DFT results

* hexagonal lithium iodide: optB88-vdW lowest optical phonon frequency at Γ (imaginary shown as negative) 30.58 cm^-1
* Y₂InGaS₆ (P-6m2), at 4.5 GPa: DFT (LDA) atomic volume 22 Å^3/atom
* CrB-type nickel monoboride, +0.75% uniaxial strain along [001]: WC average DOS within approximately ±0.2 eV of the Fermi level 0.283 states/eV per atom, average vF 4.832 10⁵ m/s
* MnFe₂Co (P2/m), +2% biaxial strain in the (001) plane, other dimensions held: PET-OMat-S (machine-learned potential) strain energy per atom 9.101 meV/atom, ⟨σ∥⟩ (tension positive) 6.055 GPa
* SnPb₅ (I-4m2), at 1 GPa: MACE-MPA-0 (machine-learned potential) atomic volume 40 Å^3/atom
* NaPO3 (R3m): DFT (LDA) directionally averaged hole effective mass (harmonic mean) 2.197 m_0
* Li₂NbBiO₆ (R3): SevenNet-l3i5 (machine-learned potential) stiffness matrix element C44 8.15 GPa, Poisson's ratio (Voigt–Reuss–Hill average) 0.371, longitudinal sound speed in the polycrystalline material 4.100 km s⁻¹, polycrystalline transverse sound velocity 1.855 km s⁻¹, Debye temperature from elastic wave velocities 269.2 K
* LaFeAl₂O₆ (R32): DFT-PBE (remark: not the ground state) conduction-band effective mass 1.78 m_0
* CsReS4 (I41/amd): MACE-MPA-0 (machine-learned potential) atomic volume 34 Å^3/atom
* VMoO5 (I4mm): revTPSS (remark: doubtful: it includes the strain energy of another functional's geometry) E_form -1.9 eV/atom
* SnGe (R3m): GFN1-xTB (tight binding) atomic volume 29 Å^3/atom
* Sc₂GeSb₂Te₇ (P-3m1): HSEsol computed electronic band gap 0.5 eV
* ZrMoN₂ (P-3m1): PET-OMat-S (machine-learned potential) VRH shear modulus G 147.2 GPa, aggregate Young's modulus Y (VRH) 371.3 GPa, stiffness matrix element C11 393.3 GPa, stiffness matrix element C12 121.0 GPa, stiffness matrix element C13 213.0 GPa, stiffness matrix element C33 514.2 GPa
* LaYTa₂O₈ (P2): SevenNet-l3i5 (machine-learned potential) (remark: without LO-TO splitting) highest optical phonon frequency at Γ 775 cm^-1
* bismuth telluride iodide, 2D slab, +1% biaxial strain in its plane: DFT-PBEsol (remark: without LO-TO splitting) highest optical phonon frequency at Γ 152 cm^-1
* Ge₃Si (P3m1), +1.5% biaxial strain in the (0001) plane, other dimensions held: GFN1-xTB (tight binding) (remark: without LO-TO splitting) highest optical phonon frequency at Γ 300 cm^-1